First-principles data

Task: estimate the r2SCAN result for Ag2CuSbS4 [#121].
Answer: rms thermal displacement of Ag atoms parallel to c at 298 K 0.149 angstrom, root mean square atomic displacement (Ag, ⊥ c, 298 K) 0.207 angstrom, rms thermal displacement of Cu atoms parallel to c at 298 K 0.151 angstrom, root mean square atomic displacement (Cu, ⊥ c, 298 K) 0.141 angstrom, rms thermal displacement of Sb atoms parallel to c at 298 K 0.104 angstrom and root mean square atomic displacement (Sb, ⊥ c, 298 K) 0.100 angstrom

Task: estimate the HSE06 + SOC result for electrons in BaGeTeO6 [P-31c].
Answer: 900 K Seebeck coefficient when doped to 1e+18 carriers per cubic centimeter -547 uV/K, 900 K Seebeck coefficient when doped to 1e+19 carriers per cubic centimeter -350 uV/K and 900 K Seebeck coefficient when doped to 1e+20 carriers per cubic centimeter -167 uV/K

Task: estimate the HSE06 result for the Sr 3d5/2 core level of Sr3ZnIrO6 [#15].
Answer: EB measured from E_VBM 130.79 eV

Task: estimate the r2SCAN result for CsCl-type rubidium fluoride.
Answer: mean force-constant self-term for Rb 48 N/m and mean force-constant self-term for F 34 N/m

Task: estimate the r²SCAN + SOC result for negative charge carriers (e⁻) in zinc tungstate (ZnWO4) [#15].
Answer: 300 K Seebeck coefficient when doped to 1e+18 carriers per cubic centimeter -683 uV/K, 300 K Seebeck coefficient when doped to 1e+19 carriers per cubic centimeter -484 uV/K, 300 K Seebeck coefficient when doped to 1e+20 carriers per cubic centimeter -289 uV/K and 300 K Seebeck coefficient when doped to 1e+21 carriers per cubic centimeter -116 uV/K

Q: What does r2SCAN give for Ba2Cu2US5 [#12] (at 300 K)?
A: The median MFP of heat-carrying phonons is 29 nm, the v_median of heat-carrying phonons is 2.0 km/s and the median lifetime of heat-carrying phonons is 13 ps.

Q: What does r²SCAN + SOC give for electrons in SrSb2F12 [P-1]?
A: The peak τ-scaled power factor σS²/τ at 300 K is 3.5 ×10¹⁰ W/(m K² s), the peak τ-scaled power factor σS²/τ at 600 K is 9.6 ×10¹⁰ W/(m K² s) and the peak τ-scaled power factor σS²/τ at 900 K is 16 ×10¹⁰ W/(m K² s).

Task: estimate the r²SCAN and r²SCAN+rVV10 result for lead(II) oxide (PbO) [#31].
Answer: static εr 34
As measured, PbO (phase not stated) has a static permittivity of 25.9 (298 K, at 100 MHz).